DFT results

r²SCAN+D3(BJ) gives Li$_2$SnBr$_6$ (P-31m, #162) a bulk modulus K of 15 GPa. GGA-PBEsol gives W$_3$InO$_9$ (P6mm, #183) a cell volume per atom of 14 Å³ per atom.